DFT results

| Compound | Space group | Functional | Electronic DOS at the Fermi energy [per eV per atom] |
|---|---|---|---|
| MgPt3In5 | #15 | r2SCAN | 0.42 |